* low-density a-InGaZnO₄ (ρ = 4.75 g/cm³), In atom (neighbours O at 2.08, 2.09, 2.11 and 2.12 Å; H at 2.00 Å; nearest metal Zn at 3.13 Å; 2.0 Å from the defect) at an O vacancy holding two H (charge +1; as two H on metals; the missing O was bonded to 2 In and 1 Ga; nearest metals Ga at 1.7 Å, In at 2.0 Å, In at 2.4 Å, Ga at 3.3 Å and Zn at 3.9 Å): LAK on r²SCAN geometries (remark: a learned potential made the glass; the structure isn't a minimum in HSE06; the isotropic part lacks core polarization; this form is never the stable one in HSE06) isotropic hyperfine interaction with the indium-115 nucleus -63.7 MHz, ¹¹⁵In HFCC (smallest-magnitude principal component) -62.5 MHz, principal value of A(¹¹⁵In) with the second-largest magnitude -63.9 MHz, strongest principal hyperfine coupling to the indium-115 nucleus -64.7 MHz